DFT results

1. Mg2Pt4Al3 in Cmce: r2SCAN absorptive part of the interband relative permittivity at 0.5 eV 108, absorptive part of the interband relative permittivity at 0.75 eV 75, absorptive part of the interband relative permittivity at 1 eV 53, absorptive part of the interband relative permittivity at 1.25 eV 34, absorptive part of the interband relative permittivity at 1.5 eV 25, absorptive part of the interband relative permittivity at 2 eV 14
2. Y6SbTe3S2 in C2/m: r2SCAN+rVV10 absorptive part of the interband relative permittivity at 0.5 eV 32, absorptive part of the interband relative permittivity at 0.75 eV 20, absorptive part of the interband relative permittivity at 1 eV 13, absorptive part of the interband relative permittivity at 1.25 eV 9.7, absorptive part of the interband relative permittivity at 1.5 eV 16, absorptive part of the interband relative permittivity at 2 eV 6.7
3. ZrAgAl in Cmcm: r2SCAN absorptive part of the interband relative permittivity at 3 eV 14, absorptive part of the interband relative permittivity at 5 eV 9.8
4. ScIrZn2 in Pmmn: r2SCAN absorptive part of the interband relative permittivity at 0.5 eV 43, absorptive part of the interband relative permittivity at 0.75 eV 37, absorptive part of the interband relative permittivity at 1 eV 24, absorptive part of the interband relative permittivity at 1.25 eV 10, absorptive part of the interband relative permittivity at 1.5 eV 8.2, absorptive part of the interband relative permittivity at 2 eV 19
5. Ga2Nb3S6 in R32: r2SCAN+rVV10 absorptive part of the interband relative permittivity at 0.5 eV 5.8, absorptive part of the interband relative permittivity at 0.75 eV 7.1, absorptive part of the interband relative permittivity at 1 eV 0.89, absorptive part of the interband relative permittivity at 1.25 eV 0.25, absorptive part of the interband relative permittivity at 1.5 eV 0.54, absorptive part of the interband relative permittivity at 2 eV 6.0
6. Pd4Cu4Zn in I4/mmm: r2SCAN absorptive part of the interband relative permittivity at 0.5 eV 33, absorptive part of the interband relative permittivity at 0.75 eV 23, absorptive part of the interband relative permittivity at 1 eV 25, absorptive part of the interband relative permittivity at 1.25 eV 23, absorptive part of the interband relative permittivity at 1.5 eV 21, absorptive part of the interband relative permittivity at 2 eV 16
7. Nb2VW3Mo6 in Immm: r2SCAN absorptive part of the interband relative permittivity at 0.5 eV 48, absorptive part of the interband relative permittivity at 0.75 eV 32, absorptive part of the interband relative permittivity at 1 eV 36, absorptive part of the interband relative permittivity at 1.25 eV 37, absorptive part of the interband relative permittivity at 1.5 eV 33, absorptive part of the interband relative permittivity at 2 eV 27
8. SrCa2 in P-3m1: r2SCAN absorptive part of the interband relative permittivity at 0.5 eV 58, absorptive part of the interband relative permittivity at 0.75 eV 33, absorptive part of the interband relative permittivity at 1 eV 20, absorptive part of the interband relative permittivity at 1.25 eV 16, absorptive part of the interband relative permittivity at 1.5 eV 12, absorptive part of the interband relative permittivity at 2 eV 4.0
9. ScGa in Cmmm: r2SCAN absorptive part of the interband relative permittivity at 0.5 eV 59, absorptive part of the interband relative permittivity at 0.75 eV 34, absorptive part of the interband relative permittivity at 1 eV 26, absorptive part of the interband relative permittivity at 1.25 eV 20, absorptive part of the interband relative permittivity at 1.5 eV 17, absorptive part of the interband relative permittivity at 2 eV 19
10. ErNi2Ge2 in I4/mmm: r2SCAN absorptive part of the interband relative permittivity at 3 eV 9.9, absorptive part of the interband relative permittivity at 5 eV 8.7
11. Ca2Mg3Au2Ga in Cm: r2SCAN absorptive part of the interband relative permittivity at 3 eV 9.1, absorptive part of the interband relative permittivity at 5 eV 3.1
12. La6Ge2SiTe3 in C2/m: r2SCAN+rVV10 absorptive part of the interband relative permittivity at 0.5 eV 17, absorptive part of the interband relative permittivity at 0.75 eV 13, absorptive part of the interband relative permittivity at 1 eV 12, absorptive part of the interband relative permittivity at 1.25 eV 12, absorptive part of the interband relative permittivity at 1.5 eV 11, absorptive part of the interband relative permittivity at 2 eV 6.7
13. ErOs2Si2 in I4/mmm: r2SCAN absorptive part of the interband relative permittivity at 3 eV 11, absorptive part of the interband relative permittivity at 5 eV 10
14. FeCo2CuN in P4/mmm: r2SCAN absorptive part of the interband relative permittivity at 3 eV 11, absorptive part of the interband relative permittivity at 5 eV 10
15. Heusler Ru2MnSi: r2SCAN absorptive part of the interband relative permittivity at 0.5 eV 29, absorptive part of the interband relative permittivity at 0.75 eV 12, absorptive part of the interband relative permittivity at 1 eV 18, absorptive part of the interband relative permittivity at 1.25 eV 16, absorptive part of the interband relative permittivity at 1.5 eV 20, absorptive part of the interband relative permittivity at 2 eV 25
16. SrCu2Ga5 in Immm: r2SCAN absorptive part of the interband relative permittivity at 3 eV 13, absorptive part of the interband relative permittivity at 5 eV 5.6
17. Ca2AgSn3 in Cm: r2SCAN absorptive part of the interband relative permittivity at 0.5 eV 48, absorptive part of the interband relative permittivity at 0.75 eV 41, absorptive part of the interband relative permittivity at 1 eV 33, absorptive part of the interband relative permittivity at 1.25 eV 29, absorptive part of the interband relative permittivity at 1.5 eV 22, absorptive part of the interband relative permittivity at 2 eV 22
18. Pb2Bi2Te5 in P-3m1: r2SCAN+rVV10 absorptive part of the interband relative permittivity at 0.5 eV 26, absorptive part of the interband relative permittivity at 0.75 eV 22, absorptive part of the interband relative permittivity at 1 eV 22, absorptive part of the interband relative permittivity at 1.25 eV 24, absorptive part of the interband relative permittivity at 1.5 eV 22, absorptive part of the interband relative permittivity at 2 eV 35
19. La3Pt2Si2N3 in I4/mmm: r2SCAN absorptive part of the interband relative permittivity at 0.5 eV 7.7, absorptive part of the interband relative permittivity at 0.75 eV 7.8, absorptive part of the interband relative permittivity at 1 eV 11, absorptive part of the interband relative permittivity at 1.25 eV 10, absorptive part of the interband relative permittivity at 1.5 eV 7.7, absorptive part of the interband relative permittivity at 2 eV 6.0
20. NiAs-type CuSn in P63/mmc: r2SCAN absorptive part of the interband relative permittivity at 3 eV 6.9, absorptive part of the interband relative permittivity at 5 eV 4.5
21. La5Mg in P-62m: r2SCAN absorptive part of the interband relative permittivity at 0.5 eV 131, absorptive part of the interband relative permittivity at 0.75 eV 71, absorptive part of the interband relative permittivity at 1 eV 55, absorptive part of the interband relative permittivity at 1.25 eV 48, absorptive part of the interband relative permittivity at 1.5 eV 35, absorptive part of the interband relative permittivity at 2 eV 23
22. YPd2AgGa2 in P-3m1: r2SCAN absorptive part of the interband relative permittivity at 3 eV 5.6, absorptive part of the interband relative permittivity at 5 eV 6.3
23. Hf2ZnAl in Amm2: r2SCAN absorptive part of the interband relative permittivity at 0.5 eV 43, absorptive part of the interband relative permittivity at 0.75 eV 25, absorptive part of the interband relative permittivity at 1 eV 16, absorptive part of the interband relative permittivity at 1.25 eV 15, absorptive part of the interband relative permittivity at 1.5 eV 16, absorptive part of the interband relative permittivity at 2 eV 13
24. Cu5ZnGa2 in I4/mmm: r2SCAN absorptive part of the interband relative permittivity at 0.5 eV 35, absorptive part of the interband relative permittivity at 0.75 eV 23, absorptive part of the interband relative permittivity at 1 eV 8.3, absorptive part of the interband relative permittivity at 1.25 eV 7.1, absorptive part of the interband relative permittivity at 1.5 eV 13, absorptive part of the interband relative permittivity at 2 eV 15